First-principles data

According to DFT (r2SCAN), Al substituting for Sn (site 2 of 2) in SnSiGe2 (Pmc21) (1 in 8) (remark: doubtful) has a substitution energy of -0.18 eV.
According to optPBE-vdW, Ni replacing Co (Ni$_{Co}$) in B$_2$CoMn$_2$ (Cmmm, No. 65) (on 1 of 6 sublattice sites) (remark: doubtful: it includes the strain energy of another functional's geometry) has a substitution energy of 0.13 eV.
At the hybrid DFT (HSE06) level, Sn substituting for As (site 1 of 3) in In2Ga3As3Sb2 (Cm) (1 in 9) (remark: doubtful) shows a substitution energy of 1.45 eV.
According to hybrid DFT (HSE06), Cr replacing Mo (Cr$_{Mo}$) in AlCMoNb (P6$_3$mc, No. 186) (on 1 of 8 sublattice sites) has a substitution energy of 1.44 eV.
According to optB88-vdW, Al replacing Ru (Al$_{Ru}$) in L12 NbRu$_3$ (on 1 of 24 sublattice sites) (remark: doubtful: it includes the strain energy of another functional's geometry) has a substitution energy of -1.01 eV.
According to hybrid DFT (HSE06), Ga replacing As (Ga$_{As}$) in AsCaNi$_2$Si (I4mm, No. 107) (on 1 of 5 sublattice sites) has a substitution energy of 0.85 eV.
At the hybrid DFT (HSE06) level, Sb substituting for Si in Mg2Si (Fm-3m) (1 in 16) (remark: doubtful) shows a substitution energy of -0.36 eV.
At the hybrid DFT (HSE06) level, vanadium replacing Cd (site 3 of 4) in Cd$_4$Hg$_3$Te$_7$ (C2, No. 5) (on 1 of 8 sublattice sites) (remark: doubtful: it includes the strain energy of another functional's geometry) shows a substitution energy of 0.13 eV.
At the r2SCAN+SOC level, Zn replacing Ag (Zn$_{Ag}$) (site 1 of 2) in Ag$_3$Sn (I4/mmm, No. 139) (on 1 of 24 sublattice sites) (remark: doubtful: it includes the strain energy of another functional's geometry) shows a substitution energy of 0.29 eV.
At the DFT (r2SCAN) level, As replacing S (As$_{S}$) in braggite PdPt$_3$S$_4$ (on 1 of 16 sublattice sites) shows a substitution energy of 1.13 eV.
According to DFT-PBEsol, P replacing S (P$_{S}$) in Mg$_4$STe$_3$ (Pmm2, No. 25) (on 1 of 4 sublattice sites) has a substitution energy of 2.99 eV.
At the DFT-PBEsol level, Co replacing Ir (Co$_{Ir}$) in Al$_3$IrTi$_2$ (P6$_3$/mmc, No. 194) (on 1 of 6 sublattice sites) shows a substitution energy of 1.08 eV.
At the vdW-DF2 level, Ca replacing Ba (Ca$_{Ba}$) in BaGaZn (P6$_3$/mmc, No. 194) (on 1 of 8 sublattice sites) (remark: doubtful: it includes the strain energy of another functional's geometry) shows a substitution energy of 0.24 eV.
At the SevenNet-l3i5 (machine-learned potential) level, Mg replacing Li (Mg$_{Li}$) in AlLaLi$_2$O$_4$ (I-42m, No. 121) (on 1 of 8 sublattice sites) (remark: doubtful: it relaxed to a cell whose proportions differ from the given one's by over 8%) shows a substitution energy of 1.68 eV.
At the PET-OMAD-S (machine-learned potential) level, Si replacing P (Si$_{P}$) in In$_2$PSb (P3m1, No. 156) (on 1 of 9 sublattice sites) shows a substitution energy of 0.98 eV.
According to DFT-PBEsol, Li replacing Cu (Li$_{Cu}$) in chalcopyrite CuInS$_2$ (on 1 of 8 sublattice sites) has a substitution energy of -1.70 eV.
According to vdW-DF-cx, Ca replacing Ba (Ca$_{Ba}$) (9-fold site) in Ba$_3$O$_9$Pt$_2$Sr (P-3m1, No. 164) (on 1 of 6 sublattice sites) (remark: doubtful: it includes the strain energy of another functional's geometry) has a substitution energy of 1.13 eV.
According to DFT (r2SCAN), Mg replacing In (Mg$_{In}$) (site 2 of 2) in Al$_3$As$_4$In$_2$P (R3m, No. 160) (on 1 of 8 sublattice sites) has a substitution energy of -0.08 eV.
At the PET-OMat-S (machine-learned potential) level, Sb replacing Pt (Sb$_{Pt}$) in PtTe$_4$Ti (P-3m1, No. 164) (on 1 of 4 sublattice sites) (remark: doubtful: it includes the strain energy of another functional's geometry) shows a substitution energy of 1.48 eV.
At the PET-OMat-S (machine-learned potential) level, Li substituting for Pd (4-fold site) in La2Pd3CuAl4 (P-4m2) (1 in 12) shows a substitution energy of 1.63 eV.
At the MACE-MPA-0 (machine-learned potential) level, Pt replacing In (Pt$_{In}$) in orthorhombic InS (Pnnm, No. 58) (on 1 of 16 sublattice sites) (remark: doubtful: it relaxed to a cell whose proportions differ from the given one's by over 8%) shows a substitution energy of 1.39 eV.
According to DFT-PBEsol, Ga replacing Sn (Ga$_{Sn}$) in Ir$_2$LaSbSn (Cmme, No. 67) (on 1 of 6 sublattice sites) has a substitution energy of -0.13 eV.
At the SOGGA11 level, Zn replacing Al (Zn$_{Al}$) in AlGe$_7$Hf$_4$ (C2, No. 5) (on 1 of 4 sublattice sites) (remark: doubtful: it includes the strain energy of another functional's geometry) shows a substitution energy of 0.44 eV.
At the DFT (r2SCAN) level, S substituting for N in Ti4ZnInN2 (P-6m2) (1 in 8) shows a substitution energy of 2.21 eV.
According to MS0, Bi substituting for Te (site 4 of 8) in Mg3Cd5Te8 (Pm) (1 in 16) (remark: doubtful: it includes the strain energy of another functional's geometry) has a substitution energy of 2.41 eV.
According to DFT (r2SCAN), Pd replacing Ni (Pd$_{Ni}$) (5-fold site) in Ni$_2$Si$_3$Ti (I4/mmm, No. 139) (on 1 of 16 sublattice sites) has a substitution energy of 0.96 eV.
According to DFT (r2SCAN), Pb replacing In (Pb$_{In}$) (next to 8 In and 4 Y) in In$_6$ScY (P4/mmm, No. 123) (on 1 of 24 sublattice sites) has a substitution energy of 0.26 eV.
According to hybrid DFT (HSE06), S replacing O (S$_{O}$) (site 2 of 2) in O$_6$ScY$_3$ (R-3, No. 148) (on 1 of 24 sublattice sites) has a substitution energy of 3.20 eV.
At the SCAN+rVV10 level, Cs substituting for Ba in BaCu2O2 (I41/amd) (1 in 6) (remark: doubtful: it includes the strain energy of another functional's geometry) shows a substitution energy of 2.99 eV.
According to hybrid DFT (HSE06), P substituting for S (next to 4 Cd) in CdZnS2 (Pmm2) (1 in 12) (remark: doubtful: it includes the strain energy of another functional's geometry) has a substitution energy of 2.79 eV.
According to optB88-vdW, N substituting for O in YAuOSe (Cmme) (1 in 8) (remark: doubtful: it includes the strain energy of another functional's geometry) has a substitution energy of 4.45 eV.
At the hybrid DFT (HSE06) level, Cu replacing Ag (Cu$_{Ag}$) in AgGa$_2$Se$_4$ (P-42m, No. 111) (on 1 of 4 sublattice sites) (remark: doubtful: it includes the strain energy of another functional's geometry) shows a substitution energy of -0.19 eV.